DFT results

Calculations on gaseous LaCl2(OEt) (name: dichloro(ethoxo)lanthanum) with ωB97M-V//ωB97X-D3(BJ) (remark: not checked against measurements) yield a vertical IP of 10.07 eV, an adiabatic ionisation potential (AIP) of 9.19 eV, a vertical electron affinity of 0.82 eV, an electron affinity E(optimized neutral) − E(optimized anion) of 0.92 eV and a negative-ion vertical detachment energy of 1.06 eV.
With HISS, we obtain for C incorporated on the O sublattice (C_O) in hexagonal La2O3 (total magnetic moment 1 μB for q = +5 and 0 μB for q = +4, metastable configuration at q = +5) (remark: it has rearranged away from the named sites; one charge is never the lowest (negative U); an unsure charge correction; the host also self-traps holes; such barriers missed their lab check, and real ones can be far lower) a classical h⁺ capture barrier (CCD curve crossing, q_initial = +4) of 0.05 eV and a Marcus barrier height for hole trapping at the defect with charge +4 of 0.06 eV.
With r²SCAN+rVV10, we obtain for the reaction O-H* + TiCl4 → O-TiCl3* + HCl (first ligand exchange) on hydroxylated α-Al2O3(1-102), with 4.1 terminal OH and 4.1 bridging OH per nm² (A_cell = 1.22 nm²) (remark: other bonds change too) a new Ti-O bond length in the product of 1.70 Å.
With ωB97X-D3(BJ), we obtain for the product complex of the gas-phase ligand exchange GeCl3CH2CH3 + Zn(C2H5)2 → GeCl2(CH2CH3)2 + Zn(C2H5)Cl (singlet) an entropy minus the summed entropies of the isolated reactants, all at 1 bar and 298 K of -178.2 J/(mol K), a Cl–Zn bond length for the shorter additional bond between the two reactants of 2.87 Å, a Mayer bond order of the shorter additional Cl-Zn bond between the two reactants of 0.13, a length of the longer additional bond between the reactants (Cl-Zn) of 2.89 Å, a Cl–Zn Mayer bond order (longer extra bond linking the reactants) of 0.12 and a Hirshfeld charge of the first reactant fragment of -0.16 e.